compound, system, functional, remark, distance from Ta to Si (the nearest Si among the neighbors of Ta and of its starting site) [Å], stretching force constant between Ta and Si (the nearest Si among the neighbors of Ta and of its starting site) [eV/Å²], distance from Ta to Si (the 2nd to 3rd nearest Si among the neighbors of Ta and of its starting site) [Å], stretching force constant between Ta and Si (the 2nd to 3rd nearest Si among the neighbors of Ta and of its starting site) [eV/Å²], distance from Ta to Ge (the 2 nearest Ge among the neighbors of Ta and of its starting site) [Å], stretching force constant between Ta and Ge (the 2 nearest Ge among the neighbors of Ta and of its starting site) [eV/Å²]
zinc-blende GeSi, "tantalum at the silicon position (Ta_{Si}), chemically ordered cell, net defect charge +1, Ta relaxes to a quasi-interstitial position next to its vacated site", HSE, "from a small supercell, whose images affect the defect strongly", 2.49, 8.9, 2.59, 5.6, 2.59, 6.5